reconstructed hydroxylated tetragonal SrTiO3(001), SrO-terminated, with OH bridging two Sr and lattice OH, after replacing 5.0 OH per nm² by Cl, periodic surface cell, 1.21 nm² in area
functional: r2SCAN+rVV10
remark: a rebuilt layer, which a real surface needn't reach
q_Cl from Bader charge analysis, averaged over added Cl with 2 Sr in the first coordination shell: -0.82 e
mean length of the Cl-Sr bonds formed by added Cl with Sr coordination number 2: 2.861 angstrom

amorphous In-Ga-Zn-O (In:Ga:Zn = 1:3:2), O atom (bonded to 2 Ga and 2 Zn; to 1 Ga and 2 Zn without the defect; 2.85 Å from the defect) at an O vacancy holding one H (charge -1; as H on metal; the missing O was bonded to 2 Ga and 2 Zn; nearest metals Ga at 1.8 Å, Zn at 2.2 Å, Ga at 2.4 Å, Zn at 3.3 Å and Ga at 3.6 Å)
functional: LAK on r2SCAN geometries
remark: such values missed their lab check; a learned potential made the glass; metals trap two of the electrons, and in HSE06 such forms are almost never as stable as charge +1
¹⁷O quadrupole coupling C_Q (eQV_zz/h): 1.21 MHz

ordered Hf0.5Zr0.5O2 (space group Pc, #7), O–Ta defect pair (O_{i}–Ta_{Hf}), polar orthorhombic phase, Hf and Zr in alternate (001) planes, charge -2, spin 1/2, about C1 symmetry, nucleus: Zr with 7 O at 2.03 to 2.30 Å, 3.42 Å from the atom with the most spin
functional: hybrid DFT (HSE06)
remark: hardly checked against measurements for such a metal; the isotropic part lacks core polarization
⁹¹Zr anisotropic hyperfine coupling constant b (A∥ = a + 2b): 0.42 MHz

bilayer of MoSiGeN4 (N-Ge-N-Mo-N-Si-N from the bottom) on MoSi2N4 sliding from AbBcBbA BaAcAaB to AbBcBbA CbBaBbC stacking, anion positions in capital letters, lowest plane first, strained to remove the lattice mismatch
functional: HSE06-D3(BJ) on r2SCAN+rVV10 geometries
remark: not checked against measurements
Δ(V_vac,top − V_vac,bottom): -81.0 mV
reversible 2D polarisation P⊥ (half the absolute change in perpendicular dipole moment per unit area): 0.358 pC/m

bare monoclinic HfO2(001), C atom (bonded to O and 2 C, and to O of the surface) of intact adsorbed hexafluoroacetylacetone (enol), coverage 0.95 per nm²
functional: PBEsol ΔSCF on r2SCAN+rVV10 geometries
remark: its lab check passed, but had no case like this; the surface is metastable, as it has a lower form; at best metastable, as a reacted form is lower; a bond of the surface opens
C 1s BE (vs. E_vac of the adsorbate-free surface, one-point calibration to experiment): 294.33 eV

bare ruthenium (0001) substrate, band of the wag of H bonded to Ru and Si (the lower in wavenumber of 2 such; one mode per cell) at the reacting site before the step SiH3* → SiH2* + H* (earlier: SiH4 dissociates at its bond to H), computational cell 1.0 nm² in area
functional: DFT (PBEsol)
remark: not checked against measurements; other bonds also changed, which the equation doesn't show
infrared intensity per cell for polarization perpendicular to the surface: 0.0 km/mol

bare Ta(110), ordered monolayer of the sulfonic acid C8H18O3S (R-SO3H → RSO3* + ½ H2, R = octyl), 3.72 molecules per nm², 2 per cell
functional: rev-vdW-DF2
remark: not checked against measurements
average reaction energy per adsorbate (uncoated surface and gas as reference, negative = favourable): -3.06 eV
reaction energy per unit area relative to the uncoated surface and gas-phase molecules (negative = favorable): -11.4 eV/nm²
WF of the uncoated surface: 5.06 eV

a-InGaZnO4 (cooling rate 3 K/ps), O atom (bonded to 1 In, 1 Ga and 1 Zn at 1.82 to 2.07 Å) (the higher in coupling of 2 such), pristine structure from quench run 6
functional: r2SCAN with semicore states
remark: such values missed their lab check; a learned potential made the glass
¹⁷O quadrupole coupling C_Q (eQV_zz/h): 5.84 MHz

surface decomposition of CH2NH2* to CH2NH* + H* on the Si termination of Mo5Si3(110)
functional: harmonic transition-state theory on r2SCAN+rVV10//rev-vdW-DF2
remark: the same calculation in rev-vdW-DF2 missed its lab check on barriers
log10 of the rate constant of the forward reaction in s⁻¹ at 200 °C: 2.8
log10 of the rate constant of the forward reaction in s⁻¹ at 300 °C: 4.5
log10 of the rate constant of the forward reaction in s⁻¹ at 400 °C: 5.6
log10 of the reverse reaction rate per site in s⁻¹ at unit coverages and 300 °C: -2.3

bare Pt(111), ordered monolayer of the sulfonic acid C18H38O3S (R-SO3H → RSO3* + ½ H2, R = octadecyl), 5 molecules per nm², 1 per cell
functional: BEEF-vdW on rev-vdW-DF2 geometries
remark: not checked against measurements; includes a rearrangement of the surface
average reaction energy per adsorbate (uncoated surface and gas as reference, negative = favourable): -0.86 eV

amorphous In-Ga-Zn-O (In:Ga:Zn = 10:1:1), O atom (neighbours Ga at 1.88 Å (which has 4 O), In at 2.10 Å (6 O), In at 2.25 Å (5 O), Zn at 2.44 Å (5 O); 3.33 Å from the defect) at an O vacancy (charge +2; the missing O was bonded to 3 In and 1 Ga; nearest metals Ga at 2.0 Å, In at 2.3 Å, In at 2.4 Å, In at 2.9 Å and In at 3.5 Å)
functional: r2SCAN with a full core hole
remark: such values missed their lab check; a learned potential made the glass; includes a lasting rearrangement of the glass
E_onset(with defect) − E_onset(without defect) for the same atom's O K-edge absorption: -0.76 eV
ΔE_centroid (O K-edge XAS, relative to the same atom without the defect): -0.47 eV

θ-aluminium oxide, H–H defect pair (H_{i}–H_{i}), charge -1, spin 1/2, about C1 symmetry, nucleus: H with 1 O at 1.50 Å, part of the defect and with the most spin
functional: PBEsol on HSE06 geometries
remark: this charge is never the stable one
isotropic component of the ¹H hyperfine tensor: 759 MHz
¹H anisotropic hyperfine constant b (A∥ = a + 2b): 9.18 MHz
N↑ − N↓ in the atom's Voronoi cell: 0.478 electrons

hydroxylated m-ZrO2(-111) at a bridging OH coverage of 4.5 nm⁻², surface Zr atom (bonded to 6 O, and to C of the adsorbate; 1.6 Å below the adsorbate-free surface's top heavy atom) beside intact adsorbed hexafluorobutadiene, surface coverage 0.75 nm⁻²
functional: HSE06 ΔSCF on r2SCAN+rVV10 geometries
remark: its lab check passed, but had no case like this; less sure for a transition metal in a compound
Zr 3d5/2 core-level shift with respect to the substrate line: -0.47 eV

In at a Σ = 19 (116)[1-10] symmetric tilt GB in body-centred cubic Mo, areal solute density 1/0.61 nm⁻²
functional: DFT (r2SCAN)
remark: only its sign was checked against measurements
Δ(2γ_int) per solute atom in the Rice-Wang model, solute in the as-cleaved position (negative = embrittling): -0.95 eV
segregation-induced change in ideal work of fracture per unit area, solute staying at its as-cleaved site: -0.25 J/m^2

amorphous In-Ga oxide (In:Ga = 1:5), O atom (neighbours Ga at 1.84 Å (which has 5 O), Ga at 1.92 Å (5 O), In at 2.07 Å (5 O)), defect-free, quenched sample 1, 1 eV broadening, energy scale calibrated to ZnO's measured peak
functional: r2SCAN with half a core hole
remark: such values missed their lab check; a learned potential made the glass
O K-edge absorption threshold (taken at a cross-section of 0.25 Mb): 531.72 eV
O K-edge XAS centroid (528–548 eV): 539.36 eV
O K-edge NEXAFS peak position (1st of 3): 534.8 eV
position of the 2nd of 3 oxygen K-edge absorption peaks: 539.2 eV
position of the 3rd of 3 oxygen K-edge X-ray absorption peaks: 542.4 eV

polar o-Hf0.5Zr0.5O2 co-doped on the cation sublattice with Y (6.25%) and Ta (6.25%), film orientation (001), biaxial strain -2%, one Hf14Zr14Y2Ta2O64 SQS, switching path: uniform, via tetragonal
functional: HSE06 on r2SCAN+rVV10 geometries
calculated energy band gap (at the transition state): 5.43 eV